1. α-cristobalite SiO$_2$(101) with 4.9 Q³ silanols/nm², Mo atom (in C8H19MoN2S; bonded to 2 N and S, and to O of the surface) of the adsorbed product of the step O-Mo(NtBu)2(NMe2)* + H2S → O-Mo(NtBu)2(SH)* + HNMe2 (earlier: Mo(NtBu)2(NMe2)2 binds at O-H and loses NMe2 as HNMe2), areal coverage of 0.61 per square nanometer: r²SCAN+rVV10 (remark: the product may have lower forms) Mo-N bond length (min) 1.73 angstrom, distance from Mo to its farthest bonded N neighbor 1.74 angstrom, Mo–S bond length 2.37 angstrom, distance from adsorbate Mo to the bonded surface O atom 1.91 angstrom, height h above the top non-H atom of the adsorbate-free slab 1.5 angstrom